## Ni₂GaAs (100) (Pmn2₁, orthorhombic), 6.9 Å film
DFT-PBE results
density of states within about 0.2 eV of the Fermi energy: 0.543 states/eV per atom

## N-melilite La₂Si₃N₄O₃ (100), 3.9 Å film
HSE03 results
conduction band minimum below the vacuum level: 1.64 eV

## AuCu₂Sn₃ (Cm, monoclinic), Pb at the Sn position (Pb_Sn) (site 6 of 6), 16.7% Pb
DFT-PBE results
a-axis lattice constant: 12.92 angstrom
length of lattice vector b: 4.322 angstrom
lattice parameter c: 9.133 angstrom
average of the 6 shortest interatomic distances from the doping site: 2.856 angstrom
relative variation of the volume per atom: 1.694 %

## SnO (stannous oxide), neutral O vacancy (V_O) in a sheet, 36-atom cell
DFT-PBE results
thickness t measured between outermost atomic centres: 2.513 angstrom
mean outward relaxation of the nearest neighbours around the defect: -0.092 angstrom
maximum change in position of a host atom: 0.345 angstrom

## Ga₂Al₃PSb₄ (R3m, rhombohedral)
DFT-PBEsol results
formation energy per atom: -0.16 eV/atom

## TaNiSi (F4̄3m, cubic)
PET-OMat-S (machine-learned potential) results
lowest zone-center optical phonon frequency (negative if imaginary): 229.4 1/cm

## Sn₃Si₅ (Amm2, orthorhombic)
DFT (LDA) results
theoretical E_LUMO − E_HOMO: 0.000 eV

## CdZnO₂ (010) (Pmc2₁, orthorhombic), 18.2 Å film
HSE06@PBE results
IP: 6.87 eV

## Hf2ZrCN (R3m), B substituting for C, 14.3% B
DFT-PBE results
a-axis lattice constant: 3.292 angstrom
lattice parameter c: 23.66 angstrom
average of the 6 shortest interatomic distances from the doping site: 2.336 angstrom
relative variation of the volume per atom: 0.677 %

## InAl₄As₄Sb (Imm2, orthorhombic)
DFT (LDA) results
a-axis lattice constant: 4.106 angstrom
length of lattice vector b: 4.106 angstrom
lattice parameter c: 29.01 angstrom
theoretical density: 4.375 g/cm^3
avg. NN distance r_NN: 2.487 angstrom
minimum nearest-neighbour distance: 2.453 angstrom

## Mn₂HgS₃ (100) (Imm2, orthorhombic), 4.1 Å film
DFT-PBE results
avg. NN distance r_NN: 2.370 angstrom
vertical distance between the film's topmost and bottommost nuclei: 2.484 angstrom
minimum nearest-neighbour distance: 2.342 angstrom

## ZnWO4 (C2/c)
optB86b-vdW results
theoretical energy gap: 3.29 eV